DFT results

amorphous silicon-arsenic-tellurium-selenium (5 at.% Si, 10 at.% As, 45 at.% Te and 40 at.% Se) was studied in r2SCAN+D3 (remark: a learned potential made the glass), where its per-atom formation energy equals 0.000699 eV/atom. Within r2SCAN+D3, amorphous Ge35Te42.9Se22.1 (remark: a learned potential made the glass) is found to have a per-atom formation energy of -0.0275 eV/atom. amorphous As24Ga6Te46.2S23.8 was studied in r2SCAN+D3 (remark: a learned potential made the glass), where its per-atom formation energy equals -0.0487 eV/atom. Within r2SCAN+D3, amorphous arsenic-tellurium-selenium (23 at.% As, 50 at.% Te and 26.9 at.% Se) (remark: a learned potential made the glass) is found to have a per-atom formation energy of 0.0644 eV/atom.